GaAs (gallium arsenide), magnesium interstitial defect, charge state +2, free-carrier scattering neglected, defect concentration 1 × 10²⁰ cm⁻³
functional: PBEsol (partly with r²SCAN force constants) + T-matrix and Boltzmann transport
remark: the same calculation in r2SCAN missed its lab check on dopants that give free carriers; the defect's scattering is probably a little low
average phonon-defect scattering rate at 0.5 THz due to force-constant changes only: 0.0072 ns⁻¹
average phonon-defect scattering rate at 1 THz due to force-constant changes only: 0.18 ns⁻¹
average phonon-defect scattering rate at 1.5 THz due to force-constant changes only: 3.3 ns⁻¹
average phonon-defect scattering rate at 2 THz due to force-constant changes only: 34 ns⁻¹
average phonon-defect scattering rate at 3 THz due to force-constant changes only: 71 ns⁻¹
average phonon-defect scattering rate at 4 THz due to force-constant changes only: 91 ns⁻¹

C in Fd$\bar{3}$m, substitutional sulfur, charge state +2, free-carrier scattering neglected, defect concentration 1 × 10²⁰ cm⁻³
functional: HSE06 (partly with r²SCAN force constants) + T-matrix and Boltzmann transport
remark: the same calculation in r2SCAN missed its lab check on dopants that give free carriers; from a small supercell, whose images affect the defect strongly
average phonon-defect scattering rate at 4 THz due to force-constant changes only: 0.025 ns⁻¹
average phonon-defect scattering rate at 6 THz due to force-constant changes only: 0.13 ns⁻¹
average phonon-defect scattering rate at 8 THz due to force-constant changes only: 0.47 ns⁻¹
average phonon-defect scattering rate at 12 THz due to force-constant changes only: 2.8 ns⁻¹
average phonon-defect scattering rate at 16 THz due to force-constant changes only: 16 ns⁻¹
average phonon-defect scattering rate at 24 THz due to force-constant changes only: 39 ns⁻¹

alpha-Ga$_{2}$O$_{3}$, carbon atom occupying an oxygen lattice site, q = +4, C relaxed into a vacancy–C_i-like complex, phonon–electron scattering omitted, n$_{def}$ = 1 × 10^20 cm^-3
functional: PBEsol (partly with r²SCAN force constants) + T-matrix and Boltzmann transport
remark: the same calculation in r2SCAN missed its lab check on dopants that give free carriers; the defect's scattering is probably a little low
average phonon-defect scattering rate at 1.5 THz due to force-constant changes only: 56 ns⁻¹
average phonon-defect scattering rate at 2 THz due to force-constant changes only: 250 ns⁻¹
average phonon-defect scattering rate at 3 THz due to force-constant changes only: 340 ns⁻¹
average phonon-defect scattering rate at 4 THz due to force-constant changes only: 230 ns⁻¹
average phonon-defect scattering rate at 6 THz due to force-constant changes only: 230 ns⁻¹
average phonon-defect scattering rate at 8 THz due to force-constant changes only: 260 ns⁻¹

4H-SiC, hafnium atom occupying a silicon lattice site, polytype 4H, quasicubic silicon lattice site, 1×10^20 charge-neutral defects per cm³
functional: PBEsol (partly with r²SCAN force constants) + T-matrix and Boltzmann transport
remark: the same calculation in r2SCAN missed its lab check; from a small supercell, whose images affect the defect strongly
average phonon-defect scattering rate at 2 THz due to force-constant changes only: 0.35 ns⁻¹
average phonon-defect scattering rate at 3 THz due to force-constant changes only: 2.0 ns⁻¹
average phonon-defect scattering rate at 4 THz due to force-constant changes only: 8.1 ns⁻¹
average phonon-defect scattering rate at 6 THz due to force-constant changes only: 120 ns⁻¹
average phonon-defect scattering rate at 8 THz due to force-constant changes only: 100 ns⁻¹
average phonon-defect scattering rate at 12 THz due to force-constant changes only: 31 ns⁻¹